| crystal | symmetry | case | method | remark | surface energy per unit area [J/m2] |
|---|---|---|---|---|---|
| rubidium niobium oxide Rb3NbO4 | Pnma | (111) surface | r²SCAN | - | 0.28 |
| Zr-Fe-Ni compound Zr2Fe3Ni | Pmma | (012) surface | r²SCAN | - | 2.27 |
| ruthenium iridium boride Ru2Ir3B3 | P3m1 | (0001) surface | r²SCAN | - | 2.20 |
| radium phosphide Ra2P | R-3m | (10-17) surface | r2SCAN+D4 | - | 0.31 |
| yttrium actinium selenide YAcSe3 | Cmcm | (011) surface | r2SCAN+rVV10 | - | 0.70 |
| Sr2HfO4 | Pbam | (101) surface | r²SCAN | - | 0.90 |
| potassium bismuth oxide K3BiO3 | I-43m | (210) surface | r²SCAN | - | 0.29 |
| calcium copper aluminum oxide Ca2CuAlO4 | P4/mmm | (101) surface | r²SCAN | may be polar | 1.30 |
| scandium tantalum carbide ScTaC | F-43m | (111) surface | r²SCAN | - | 2.18 |
| LaY2S4 | Cmcm | (131) surface | r²SCAN | - | 0.77 |
| Ba15Sr8EuAs16 | P1 | (001) surface | r²SCAN | - | 0.44 |
| ordered Ba1.5Sr1.5ScIrO6 | R32 | (11-20) surface | r²SCAN | - | 0.92 |
| La-Pt-Cu compound LaPtCu4 | F-43m | (331) surface | r²SCAN | - | 1.24 |
| La3BiO4Se3 | Amm2 | (100) surface | r²SCAN | - | 0.70 |
| BaBeGeO4 | P63 | (10-11) surface | r²SCAN | - | 1.20 |
| orthorhombic perovskite CaVO3 | - | (110) surface | r²SCAN | perhaps lowered by a distortion | 1.05 |